Computed values

At the HSE06 level, Zr on Si's site next to a vacancy of O in α-quartz SiO2 (P3221) (in its lowest form at each charge) (remark: not checked against measurements) shows a defect relaxation volume in charge state -1 at E$_F$ = E$_{VBM}$ of 19.4 Å³ and a relaxation volume in charge state -1 with the Fermi level at the conduction band minimum of 2.6 Å³. According to HSE06, an Al substitutional on Zn next to a S-site vacancy in zincblende zinc sulfide (No. 216) (lowest-energy structure taken separately for each charge) (remark: not checked against measurements) has a defect relaxation volume in charge state -1 at E$_F$ = E$_{VBM}$ of -17.8 Å³, a relaxation volume in charge state -1 with the Fermi level at the conduction band minimum of -27.9 Å³, a minimum dE_f/dε over defect orientations for biaxial tensile strain in the (001) plane, q = -1, E$_F$ at the VBM of 17 meV/%, a biaxial strain coefficient of the defect formation energy ((001) plane, tensile positive), highest value over all orientations, charge state -1, Fermi energy at the valence-band edge of 171 meV/%, a lowest slope of formation energy vs. tensile strain among defect orientations, uniaxial stress along [110], charge -1, Fermi level at the valence band maximum of -16 meV/% and a strain coefficient of the formation energy (tension positive) for uniaxial loading along [110] with free lateral relaxation, most positive over orientations, charge -1, Fermi level at E$_V$ of 91 meV/%.